Computed values

rev-vdW-DF2 predicts that an Ag_3 cluster adsorbed on the α-cristobalite SiO2(101) surface at a coverage of 4.9 single silanols/nm² (non-reacted adsorption configuration) (remark: the same calculation in r2SCAN+rVV10 missed its lab check; may include a change of the surface itself) has an energy of the heaped or upright form less the flat-lying form of -0.05 eV.

r2SCAN predicts that a Ga atom (bonded to 4 O; 3.54 Å from the defect) at an O vacancy (charge 0; the missing O was bonded to 2 In and 1 Ga; nearest metals In at 1.8 Å, In at 2.3 Å, Ga at 3.0 Å, Ga at 3.1 Å and Ga at 3.3 Å) in indium gallium oxide (amorphous, 1 In per 1 Ga) (remark: such values missed their lab check; a learned potential made the glass) has a C_Q (e²qQ/h) of ⁷¹Ga of -17.8 MHz and an EFG asymmetry parameter η of 0.49.

HSE06-D3(BJ) on r2SCAN+rVV10 geometries gives one HF molecule on free-standing monolayer 1H-WSe2 with two Se vacancies, one in each face and as close as they can be (dissociated and chemisorbed) (remark: one such state, which may not be the lowest) a calculated electronic bandgap at the Gamma point (periodic sheet, 79 atoms) of 1.28 eV.

PBEsol predicts that a 2-atom Ru cluster on the bare α-MoO3(010) surface (non-reacted adsorption configuration) (remark: the same calculation in r2SCAN+rVV10 missed its lab check; may include a change of the surface itself; an atom lies within the surface) has an energy of the heaped or upright form less the flat-lying form of 0.27 eV.

PBEsol gives a rutile TiO2/SnO2 (110) superlattice (1 and 3 cation planes in turn, stress-free, space group Pm, the ideal rutile cell's axes a ≤ b, single domain at 0 K and fixed strain) (remark: the same calculation in r2SCAN+rVV10 missed its lab check; undoped rutile TiO2 comes out much too soft) a finite-field dielectric constant along the stacking direction between ±1 MV/cm of 17.1, an induced dipole moment per unit volume perpendicular to the layers at 1 MV/cm of 1.42 μC cm⁻² and a stored energy density at an out-of-plane field of 1 MV/cm of 0.71 J/cm³.

rev-vdW-DF2 on r2SCAN+rVV10 geometries predicts that the reaction Si-H + H2S → Si-SH + H2 of one molecule with one Si-H bond in amorphous SiCN:H with a hydrogen content of 39 at.% (simulation cell Si36N22C28H54) (at one 1.49 Å bond picked as typical, with the attacked Si bonded to H at 1.49, N at 1.74, N at 1.75 and C at 1.88 Å, and the leaving H to 1 Si) (remark: not checked against measurements; the glass is a bond-switching model) has a ΔE(free molecule + empty glass → pre-reaction complex) of -0.20 eV.

PBEsol (partly with r2SCAN force constants) + T-matrix and Boltzmann transport predicts that Br(C) in 4H-silicon carbide (4H, hex. C site, net charge +3, 1E+20 defects/cc, 300 K, relaxation-time approx., excl. free-carrier scattering) (remark: the same calculation in r2SCAN missed its lab check on dopants that give free carriers; the defect's scattering is probably a little low; from a small supercell, whose images affect the defect strongly) has a frequency below which phonons contribute 50% of κ_L of 2.4 THz and a phonon mean free path at 50% cumulative thermal conductivity of 1500 nm.

r2SCAN gives an O atom (bonded to 3 In; 3.30 Å from the defect) at interstitial H (charge +1; as a hydroxyl; nearest metals Ga at 2.3 Å, In at 2.6 Å, In at 2.8 Å, In at 3.0 Å and In at 3.0 Å) in indium gallium oxide (amorphous, 3 In per 1 Ga) (remark: not checked against measurements; a learned potential made the glass; without the cell's charged background, about 0.2 eV higher per unit of positive charge; with the core hole its sign may differ) an initial-state O 1s core-level binding energy shift relative to the O average in the defect-free film of -0.46 eV and an initial-state contribution to the O 1s binding energy shift, referenced to the same atom with no defect present of 0.02 eV.

rev-vdW-DF2//r2SCAN+rVV10 gives the etch step *WI + *I → WI2(g) (the W is an adatom, and takes I from the terrace) on W(110) with 3.5×10¹⁴ cm⁻² I adsorbed on the terrace (in-plane supercell area: 1.13 nm2) (remark: not checked against measurements; another form of the site takes a further ligand with no barrier; the open-shell product is less sure) a reaction energy to the separated products of 7.40 eV.

HSE06 on r2SCAN geometries predicts that Ge-doped GaN (P63mc, 2.08% of Ga sites substituted, 9.2×10²⁰ cm⁻³) (neutral dopants on a regular lattice, r2SCAN cell of the dopant-free crystal, SOC off) (remark: not checked against measurements) has an electron Fermi energy referenced to the conduction band edge of 1.179 eV.

ωB97M-V//ωB97X-D3(BJ) gives the GeFBr2 + Br⁻ channel of DEA to gaseous GeFBr3 (remark: not checked against measurements) a thermochemical reaction threshold ΔE(0 K) of -0.16 eV.

ωB97X-D3(BJ) gives gaseous Zr(O)H2⁻ (doublet, anion of: dihydridooxozirconium) a Zr-O internuclear distance of 1.762 Å, a center-to-ligand Zr-H separation of 1.965 Å, a hydrogen–zirconium–hydrogen angle of 116 degrees and an angle H-Zr-O of 110 degrees.

HSE06 ΔSCF on r2SCAN geometries gives B on Si's site next to Sn on Si's site in diamond cubic Si [Fd-3m] (charge -1, atom: Si with 3 Si at 2.34 to 2.35 Å and 1 Sn at 2.56 Å, 2.6 Å from the defect) (remark: such values missed their lab check; one k-point can split like atoms by about 0.3 eV; the frozen core may make Si's shifts 10 to 20% too large) a Si 2p core-level shift relative to the perfect crystal of -0.49 eV.

r2SCAN gives an In atom (bonded to 5 O; to 6 O without the defect; 3.40 Å from the defect) at interstitial H (charge -1; as a hydroxyl; nearest metals In at 2.6 Å, In at 2.6 Å, In at 2.6 Å, In at 2.7 Å and In at 3.4 Å) in amorphous 10:1:1 indium-gallium-zinc oxide (remark: such values missed their lab check, which had only other elements; a learned potential made the glass; it may ionize in a larger cell; metals trap two of the electrons, and in HSE06 such forms are almost never as stable as charge +1) a quadrupole coupling constant C_Q of ¹¹⁵In of -142 MHz and an EFG asymmetry parameter η of 0.42.

r2SCAN + Boltzmann transport with a constant mean free path gives orthorhombic K-Au-Sn compound KAu3Sn3 [#59] (r2SCAN-relaxed structure, a < b < c) (remark: not checked against measurements) a transverse orbital magnetoresistance Δρ/ρ at Bλ = 100 T nm (averaged over three axes) of 2.9 %, a transverse orbital magnetoresistance Δρ/ρ at Bλ = 1000 T nm (averaged over three axes) of 61 %, an ordinary (orbital) longitudinal magnetoresistance averaged over three axes at a field–mean-free-path product of 100 T nm of 1.6 % and an ordinary (orbital) longitudinal magnetoresistance averaged over three axes at a field–mean-free-path product of 1000 T nm of 26 %.

ωB97M-V//ωB97X-D3(BJ) predicts that the gas-phase dissociation MoOCl(OMe)⁻ → MoOCl + OCH3⁻ (remark: not checked against measurements) has a dissociation energy D_0 of 4.19 eV.